| Formula | Symmetry | System | Theory | Remark | Result |
|---|---|---|---|---|---|
| HoVO₄(100) | I4₁/amd | top layer O, then HoVO₂ | r²SCAN | 4f levels left out | filled surface states above valence top 0.40 eV; tensile surface stress averaged over directions 1.5 N/m |
| Y₂WO₆ | P2₁2₁2₁ | interstitial H atom (Hᵢ) | DD-RSH-CAM | - | transition level above valence band (+1/0) 4.52 eV; transition level below conduction band (+1/0) 1.72 eV; transition level above valence band (0/-1) 5.94 eV; transition level below conduction band (0/-1) 0.30 eV |
| TiAs₂O₇ | C2/c | Ho at the Ti position (Ho(Ti)) | HSE | further charges may be stable; 4f levels left out | transition level above valence band (0/-1) 0.72 eV; transition level below conduction band (0/-1) 3.86 eV |
| Pb3SnTe4 | P4/mmm | neutral Pb vacancy, site 2h at 0.5 0.5 0.25, Pb-rich | r²SCAN+rVV10 | - | defect formation energy 0.99 eV |